crystal & space group & method & remark & result \\
\hline
NiCu$_{2}$Zn & Pmm2, #25 & r2SCAN & - & stiffness coefficient c$_{11}$ 268 GPa; stiffness coefficient c$_{12}$ 145 GPa; stiffness coefficient c$_{13}$ 77.9 GPa; stiffness coefficient c$_{22}$ 206 GPa; stiffness coefficient c$_{23}$ 145 GPa; stiffness coefficient c$_{33}$ 275 GPa \\
AgGe$_{2}$Te$_{4}$ & P$\bar{4}$2m, #111 & r²SCAN+rVV10 & elastically unstable & stiffness coefficient c$_{11}$ 41.3 GPa; stiffness coefficient c$_{12}$ 27.6 GPa; stiffness coefficient c$_{13}$ 23.5 GPa; stiffness coefficient c$_{33}$ 37.8 GPa; stiffness coefficient c$_{44}$ 15.5 GPa; stiffness coefficient c$_{66}$ -7.7 GPa \\
Mn3Cr2Ti(PO4)6 & P1 & r²SCAN+U & - & stiffness coefficient c$_{24}$ -5.7 GPa; stiffness coefficient c$_{25}$ -15.5 GPa; stiffness coefficient c$_{26}$ -12.0 GPa; stiffness coefficient c$_{34}$ -8.9 GPa; stiffness coefficient c$_{35}$ -15.0 GPa; stiffness coefficient c$_{36}$ -7.5 GPa \\
Ca$_{3}$Cu$_{2}$Si$_{4}$O$_{14}$ & C2/c, #15 & r2SCAN & elastically unstable & stiffness coefficient c$_{44}$ -2.7 GPa; stiffness coefficient c$_{55}$ 45.6 GPa; stiffness coefficient c$_{66}$ 16.6 GPa; stiffness coefficient c$_{15}$ -22.4 GPa; stiffness coefficient c$_{25}$ 15.4 GPa; stiffness coefficient c$_{35}$ -5.0 GPa \\